| formula | symmetry | case | method | calculated bandgap [eV] |
|---|---|---|---|---|
| Mg2PtSn(0001) | No. 194 | 4.2 Å film | r2SCAN meta-GGA | 0.0 |
| RuCuAl4 | - | thin film exposing the (100) face, about 12 Å thick, with In for the outermost Al | HSE06 hybrid DFT | 0.0 |
| Pd2ZnIn2 | - | (100) film, about 10 Å thick (on the ordered crystal's own axes), with Sn for the outermost In | HISS+SOC | 0.0 |
| TaW2Mo8(110) | No. 12 | 12.4 Å film | HISS | 0.0 |
| Zr2PdAl | - | thin film exposing the (110) face, about 11 Å thick, with Si for the outermost Al | HISS | 0.0 |
| SrAgO2 | No. 123 | - | BEEF-vdW | 0.0 |
| Sc3Zn4Al2(001) | No. 12 | 21.8 Å film | N12 | 0.0 |
| TiTaSb | No. 139 | - | BEEF-vdW | 0.0 |
| BaCaZn4O6 | No. 12 | - | r2SCAN meta-GGA | 1.9 |
| VPt8(110) | No. 139 | 17.6 Å film | HSEsol | 0.0 |
| palladium(II) oxychloride | No. 141 | - | vdW-DF3-opt1 | 0.7 |
| Zr2Nb2CN3(11-20) | No. 160 | 6.4 Å film | r2SCAN meta-GGA | 0.0 |